Q: What does hybrid DFT (HSE06) give for IrNbSr<sub>2</sub>O<sub>6</sub> (space group Fm-3m, no. 225)?
A: The theoretical lowest direct band-gap energy E$_{dir}$ is 3.165 eV.

Q: What does hybrid DFT (HSE06) give for BaMg$_{2}$Si$_{2}$O$_{7}$ (space group C2/c) ((001) in-plane biaxial strain of +4.5%) (remark: doubtful)?
A: The theoretical lowest direct band-gap energy E$_{dir}$ is 6.106 eV, the energy relative to the unstrained structure is 4.244 meV per atom and the avg. in-plane stress (+ = tension) is 1.342 GPa.